First-principles data

With r²SCAN+rVV10, we obtain for a tetragonal ZnSnP2 (110)/tetragonal ZnSnAs2 (110) junction a work of separation of 1.73 J/m², a shortest distance across of 2.37 Å and an interface dipole of 0.10 eV.

With r²SCAN+rVV10 with HSE06 band edges, we obtain for I41/a BaWO4(101) on P3121 BaZnO2(10-10) a valence offset (film less substrate) of -2.11 eV and a conduction offset (film less substrate) of 0.12 eV.